Calculated properties

Q: What does DFT (r2SCAN) give for the Al(Zn) defect in Ir2Zn2Ga [P4/mbm, tetragonal] (on 1 of 12 sublattice sites)?
A: The lattice constant a is 6.295 Å, the lattice parameter c is 3.851 Å, the average distance from the impurity site to the 15 nearest atoms is 2.965 Å and the change in cell volume per atom is -0.173 %.

Task: estimate the MACE-MPA-0 (machine-learned potential) result for the (110) surface of SrHfPd2 [P4/mmm] (9.6 Å film).
Answer: surface energy σ 0.72 J/m^2

Q: What does hybrid DFT (HSE06) give for a (110) slab of HgTl [Pm-3m, cubic] (13.3 Å thin film)?
A: The density of electronic states g(E) within roughly 0.2 eV on either side of the Fermi level is 0.404 states/eV per atom.

Task: estimate the r2SCANh result for the Cu(Ni) defect in La2NiPtO6 [C2/m, monoclinic] (on 1 of 4 sublattice sites) (remark: not the ground state; doubtful).
Answer: theoretical maximum bandgap in the neighbourhood of the Fermi energy 1.467 eV

Task: estimate the DFT (r2SCAN) result for Ag2VAsO6 [P-1, triclinic].
Answer: theoretical maximum bandgap in the neighbourhood of the Fermi energy 1.684 eV and theoretical energy gap between occupied and unoccupied states 1.684 eV

Task: estimate the PET-OMat-S (machine-learned potential) result for Y5ScP2As3Sb [Cm, monoclinic].
Answer: Voigt–Reuss–Hill shear modulus 46.00 GPa, Young's modulus (Voigt–Reuss–Hill average) 114.1 GPa, max. Γ phonon freq. (computed cell) 276.6 cm⁻¹, formation energy referenced to the C2/m phases of Sc6P2As3Sb and Y6P2As3Sb 22.03 meV/atom, Poisson's ratio νH in the Hill approximation 0.240 and polycrystalline longitudinal sound velocity 5.132 km/s

Q: What does DD-RSH-CAM give for the H(i) (q = 0) defect in RbYIn2Cl6 [R3, rhombohedral] (30 atoms/cell)?
A: The theoretical energy gap between occupied and unoccupied states is 2.345 eV, the net spin magnetic moment per cell is 1 μ_B and the largest single-site spin moment (m_max) is 0.169 μ_B.

Task: estimate the DFT (r2SCAN) result for a (100) slab of BaAuAgGe2 [I-4m2, tetragonal] (4.6 Å thin film).
Answer: surface energy σ 0.75 J/m^2